At the DFT-r2SCAN level, SrCdOS (space group P63mc, No. 186) shows an electron effective mass for density of states calculations of 0.27 m₀, a conduction band effective density of states Nc at 300 K of 3.6e+18 cm⁻³, a splitting between the lowest and second-lowest conduction bands of 0.87 eV, a mh* of 1.3 m₀, an effective hole mass for density of states calculations of 2.0 m₀ and an effective density of states in the valence band at 300 K of 7e+19 cm⁻³.
According to DFT-r2SCAN, Au3P11 (space group Cm, No. 8) has an electron effective mass for density of states calculations of 1.4 m₀, a conduction band effective density of states Nc at 300 K of 3.9e+19 cm⁻³, a splitting between the lowest and second-lowest conduction bands of 0.43 eV, a mh* of 0.29 m₀, an effective hole mass for density of states calculations of 0.36 m₀ and an effective density of states in the valence band at 300 K of 5.4e+18 cm⁻³.
At the r2SCAN+rVV10 level, Cs2MgBr4 (space group I4/mmm) shows an electron effective mass for density of states calculations of 0.38 m₀, a conduction band effective density of states Nc at 300 K of 5.8e+18 cm⁻³, a splitting between the lowest and second-lowest conduction bands of 0.95 eV, a mh* of 2.4 m₀, an effective hole mass for density of states calculations of 4.2 m₀ and an effective density of states in the valence band at 300 K of 2.2e+20 cm⁻³.
At the r2SCAN+rVV10 level, C9H10F6O5 (space group P21) shows an electron effective mass for density of states calculations of 17 m₀, a conduction band effective density of states Nc at 300 K of 1.7e+21 cm⁻³, a splitting between the lowest and second-lowest conduction bands of 0.00 eV, a mh* of 12 m₀, an effective hole mass for density of states calculations of 8.3 m₀ and an effective density of states in the valence band at 300 K of 6e+20 cm⁻³.
At the DFT-r2SCAN level, hexagonal Na3P (space group P63/mmc) shows an electron effective mass for density of states calculations of 0.15 m₀, a conduction band effective density of states Nc at 300 K of 1.4e+18 cm⁻³, a splitting between the lowest and second-lowest conduction bands of 2.09 eV, a mh* of 2.1 m₀, an effective hole mass for density of states calculations of 4.5 m₀ and an effective density of states in the valence band at 300 K of 2.4e+20 cm⁻³.
At the DFT-r2SCAN level, CaZnSi2O6 (space group C2/c, No. 15) shows an electron effective mass for density of states calculations of 0.50 m₀, a conduction band effective density of states Nc at 300 K of 8.8e+18 cm⁻³, a splitting between the lowest and second-lowest conduction bands of 2.33 eV, a mh* of 7.1 m₀, an effective hole mass for density of states calculations of 7.0 m₀ and an effective density of states in the valence band at 300 K of 4.7e+20 cm⁻³.
According to DFT-r2SCAN, aluminum orthophosphate (space group C2, No. 5) has an electron effective mass for density of states calculations of 0.59 m₀, a conduction band effective density of states Nc at 300 K of 1.1e+19 cm⁻³, a splitting between the lowest and second-lowest conduction bands of 0.62 eV, a mh* of 19 m₀, an effective hole mass for density of states calculations of 12 m₀ and an effective density of states in the valence band at 300 K of 1e+21 cm⁻³.
At the DFT-r2SCAN level, Sr5Al10Si14O48 (space group P1, No. 1) shows an electron effective mass for density of states calculations of 0.55 m₀, a conduction band effective density of states Nc at 300 K of 1e+19 cm⁻³, a splitting between the lowest and second-lowest conduction bands of 0.29 eV, an effective hole mass for density of states calculations of 14 m₀, an effective density of states in the valence band at 300 K of 1.3e+21 cm⁻³ and a VB1–VB2 splitting of 0.13 eV.
According to r2SCAN+rVV10, KBiPo2 (space group R-3m) has an electron effective mass for density of states calculations of 0.13 m₀, a conduction band effective density of states Nc at 300 K of 1.2e+18 cm⁻³, a splitting between the lowest and second-lowest conduction bands of 1.21 eV, a mh* of 1.3 m₀, an effective hole mass for density of states calculations of 7.2 m₀ and an effective density of states in the valence band at 300 K of 4.9e+20 cm⁻³.
According to r2SCAN+rVV10, Cs8Sb2Se (space group Immm, No. 71) has an electron effective mass for density of states calculations of 0.30 m₀, a conduction band effective density of states Nc at 300 K of 4.1e+18 cm⁻³, a splitting between the lowest and second-lowest conduction bands of 0.79 eV, a mh* of 1.2 m₀, an effective hole mass for density of states calculations of 2.0 m₀ and an effective density of states in the valence band at 300 K of 7.3e+19 cm⁻³.
At the DFT-r2SCAN level, K4RuO4 (space group I4/m, No. 87) shows an electron effective mass for density of states calculations of 24 m₀, a conduction band effective density of states Nc at 300 K of 2.9e+21 cm⁻³, a separation between the lowest conduction band and the next one of the same spin of 0.67 eV, an effective hole mass for density of states calculations of 36 m₀, an effective density of states in the valence band at 300 K of 5.5e+21 cm⁻³ and an energy separation to the next valence band of the same spin of 0.00 eV.
According to DFT-r2SCAN, cubic sodium chlorate has an electron effective mass for density of states calculations of 24 m₀, a conduction band effective density of states Nc at 300 K of 2.9e+21 cm⁻³, a splitting between the lowest and second-lowest conduction bands of 0.00 eV, a mh* of 9.3 m₀, an effective hole mass for density of states calculations of 21 m₀ and an effective density of states in the valence band at 300 K of 2.4e+21 cm⁻³.
At the r2SCAN+U+rVV10 level, MnInF3 (space group P-1, No. 2) shows an electron effective mass for density of states calculations of 0.86 m₀, a conduction band effective density of states Nc at 300 K of 2e+19 cm⁻³, a separation between the lowest conduction band and the next one of the same spin of 0.74 eV, a mh* of 1.1 m₀, an effective hole mass for density of states calculations of 3.7 m₀ and an effective density of states in the valence band at 300 K of 1.8e+20 cm⁻³.
At the r2SCAN+rVV10 level, Fr2KTlCl6 (space group Fm-3m, No. 225) shows an electron effective mass for density of states calculations of 0.60 m₀, a conduction band effective density of states Nc at 300 K of 1.2e+19 cm⁻³, a splitting between the lowest and second-lowest conduction bands of 3.12 eV, a mh* of 3.8 m₀, an effective hole mass for density of states calculations of 14 m₀ and an effective density of states in the valence band at 300 K of 1.3e+21 cm⁻³.
At the r2SCAN+rVV10 level, HgAs (space group R-3m, No. 166) shows an electron effective mass for density of states calculations of 0.61 m₀, a conduction band effective density of states Nc at 300 K of 1.2e+19 cm⁻³, a splitting between the lowest and second-lowest conduction bands of 1.18 eV, a mh* of 0.24 m₀, an effective hole mass for density of states calculations of 1.6 m₀ and an effective density of states in the valence band at 300 K of 5e+19 cm⁻³.
At the r2SCAN+rVV10 level, Cs4B2S5 (space group Cm, No. 8) shows an electron effective mass for density of states calculations of 0.80 m₀, a conduction band effective density of states Nc at 300 K of 1.8e+19 cm⁻³, a splitting between the lowest and second-lowest conduction bands of 0.99 eV, a mh* of 3.2 m₀, an effective hole mass for density of states calculations of 4.6 m₀ and an effective density of states in the valence band at 300 K of 2.5e+20 cm⁻³.